compound; symmetry; system; method; result; experiment
cubic Mg-Ni-Ga compound MgNi₂Ga; Pm3̄m; -; DFT-PBEsol; theoretical energy band gap 0.00 eV; -
GdOH; R-3m; -; WC; total magnetic moment per atom 2.33 μB per atom; -
monoclinic AsBaHfO₈P; Cm; +0.8% equibiaxial strain in (100); DFT-HSE06; theoretical energy band gap 6.45 eV; -
NiCu; Pm-3m; -; r2SCAN-L; total magnetic moment per atom 0.11 μB per atom; -
orthorhombic tantalum arsenide; Cmcm; -; SevenNet-0 (machine-learned potential); "GH 52.72 GPa; Hill-averaged Young's modulus 144.3 GPa; Voigt-Reuss-Hill Poisson ratio ν_VRH 0.369; longitudinal wave speed cL in a polycrystal 4.545 km/s; speed of sound (shear waves, polycrystal) 2.072 km/s; Debye temperature ΘD from the average sound velocity 268.9 K"; -
WCo2; Fd-3m; -; EAM (force field); "longitudinal wave speed cL in a polycrystal 5.094 km/s; speed of sound (shear waves, polycrystal) 2.541 km/s; Debye temperature ΘD from the average sound velocity 362.5 K"; -
hexagonal ScNi₃Si₂ (scandium nickel silicide); P6/mmm; same cell size and shape as YNi₃Si₂; AM05; "density of states N(E) averaged over approximately EF ± 0.2 eV 0.757 states/eV per atom; largest atomic spin magnetic moment 0.000 μ_B"; -
tetragonal potassium uranate; I4/mmm; -; DFT-HSE06; theoretical lowest direct band-gap energy E_dir 4.114 eV; -
GaBN2; P-4m2; -; DFT-PBEsol; bulk modulus K 264 GPa; -
Sr4Mg4Ga3Sn; Pm; -; DFT-HSE06; density of states N(E) averaged over approximately EF ± 0.4 eV 0.458 states/eV per atom; -
Hf2Nb3WN6; Amm2; -; DFT-PBEsol; density of states N(E) averaged over approximately EF ± 0.4 eV 0.318 states/eV per atom; -
orthorhombic Ta-W-Al compound Ta₃WAl₁₂; Immm; +1% equibiaxial strain in (001); DFT-r2SCAN; theoretical energy band gap 0.00 eV; -
cubic Sc-Pt-Cu-Al compound ScPtCuAl; F4̄3m; -; DFT-r2SCAN; "density of states N(E) averaged over approximately EF ± 0.2 eV 0.441 states/eV per atom; average band velocity magnitude at EF 5.913 10⁵ m/s"; -
LuCuO2; R-3m; -0.8% uniaxial strain along [1-100]; TASK; theoretical lowest direct band-gap energy E_dir 3.648 eV; -
tetragonal Hf-Pt-In compound HfPtIn₅; P4/mmm; -; DFT-HSE06; formation energy -0.28 eV/atom; -
orthorhombic CHf₃Si; Cmcm; -2.4% equibiaxial strain in (001); mTASK; density of states N(E) averaged over approximately EF ± 0.2 eV 0.441 states/eV per atom; -
HfPtS4; P1; at 1.5 GPa; r2SCAN+D3(BJ); "maximum distance from Hf to its first-shell neighbors 2.590 Å; relative volume change -4.036 %"; -
Al2Se3; Pna21; +1.6% uniaxial strain along [100]; DFT-r2SCAN; "a 6.669 Å; b 10.95 Å; c-axis length 12.18 Å; crystal density 4.344 g/cm³; ⟨dNN⟩ 2.415 Å; shortest center-to-vertex distance in the Se coordination polyhedron 2.368 Å"; unstrained Al2Se3 (defect wurtzite, P63mc): density 3.91 g/cm³
trigonal VMoP₂ (vanadium molybdenum phosphide); P3̄m1; -; DFT-PBEsol; "density of states N(E) averaged over approximately EF ± 0.4 eV 0.508 states/eV per atom; highest zone-center phonon frequency of the computed cell 453.4 cm-1; total energy with respect to the P63/mmc-ordered phase 32.88 meV/atom"; -
tetragonal Ca-Mg-In-Al compound CaMgIn₂Al; I4̄m2; -; optPBE-vdW; formation energy -0.24 eV/atom; -
hexagonal MgNi₆As₄ (magnesium nickel arsenide); P6̄m2; -; BEEF-vdW; formation energy -0.27 eV/atom; -
rhombohedral TlGaF₆ (thallium gallium fluoride); R3̄; +3% equibiaxial strain in (0001); TASK; average electron effective mass 0.65 m₀; -
VMoB2; Amm2; -; DFT-PBEsol; volume per atom 9.5 Å³ per atom; -
TiZr2Se3Te3; P3m1; -; r2SCAN+rVV10; density of states N(E) averaged over approximately EF ± 0.2 eV 0.336 states/eV per atom; -